{"compound": "rhombohedral Zn2Hg2CdTe5", "space_group": "R3m", "method": "r2SCAN", "average volume per atom [A^3/atom]": 32.6}